PBEsol gives a Cu$_\text{Mn}$ center in Na$_2$MnTiS$_4$ (P2/m) (1/4 substitution) a density of states within about 0.4 eV of the Fermi level of 0.405 states/eV per atom, a spin polarisation near the Fermi level of 8.71 %, a net spin moment of the cell of 4.507 μB and a largest spin moment on one atom of 3.783 μB. r²SCAN gives FeNi$_6$(10$\bar{1}$1) surface (R$\bar{3}$) (12.3 Å thin film) a work function of 4.36 eV.